{"formula": "V2NbCN2", "sg": "Pm", "xc": "PBEsol", "mean first-shell distance ⟨R⟩ for the V site [Å]": 2.002}
{"formula": "GeVCSn", "sg": "P3m1", "xc": "PBEsol", "remark": "doubtful: the result may have an error that comes from the set-up or the analysis", "mean first-shell distance ⟨R⟩ for the V site [Å]": 2.413}
{"formula": "V2O5", "sg": "Cm", "xc": "r2SCAN", "mean first-shell distance ⟨R⟩ for the V site [Å]": 1.976}
{"formula": "AlV3O6", "sg": "Pm", "xc": "PBEsol", "mean first-shell distance ⟨R⟩ for the V site [Å]": 1.963}